Calculated properties

Nb2ReTe6 (C2/m) was studied in TM, where its density of states within about 0.2 eV of the Fermi level equals 0.388 states/eV per atom. Within r2SCAN, Pt2Si3 (P63/mmc) (under 12 GPa) is found to have a density of states within about 0.2 eV of the Fermi level of 0.228 states/eV per atom. TiAu3 (Pmmn) was studied in MS0 (remark: doubtful: it includes the strain energy of another functional's geometry), where its formation energy equals -0.48 eV/atom. V5W3Pd4 (I4mm) (I4mm configuration, 67% heteroatomic pairs) was studied in HSE06, where its density of states within about 0.4 eV of the Fermi level equals 0.513 states/eV per atom. hcp In (P63/mmc) was studied in WC, where its density of states within about 0.2 eV of the Fermi level equals 0.465 states/eV per atom and its mean Fermi velocity equals 13.29 10⁵ m/s. Within PBEsol, NdZnAl (P-62m) is found to have a lattice constant a of 7.054 Å, a lattice constant c of 4.325 Å, a density of 6.325 g/cm³ and a mean distance to the nearest neighbour of 2.828 Å. Within HSE06+D3(BJ), NbSnS4 (P2/m) (using the NbPtS4 cell parameters) is found to have a theoretical band gap of 0.00 eV. Hg2STe (R3m) was studied in r2SCAN, where its theoretical band gap equals 0.00 eV. Hf3NbO8 (Cmmm) was studied in PBEsol, where its volume equals 10.6 Å³/atom. CrV2ZnN (P4/mmm) (using the CrFe2ZnN cell parameters) was studied in SevenNet-0 (machine-learned potential), where its shear modulus (Hill average) equals 62.52 GPa, its Young's modulus (Hill average) equals 177.1 GPa, its elastic constant C11 equals 637.4 GPa, its elastic constant C12 equals 328.4 GPa, its elastic constant C13 equals 230.7 GPa and its elastic constant C33 equals 424.6 GPa. Within MACE-MPA-0 (machine-learned potential), Gd4BiSbC4 (P4/mmm) is found to have a volume of 21.0 Å³/atom. YRu2Li3 (P6/mmm) was studied in r2SCAN, where its formation energy equals 0.12 eV/atom.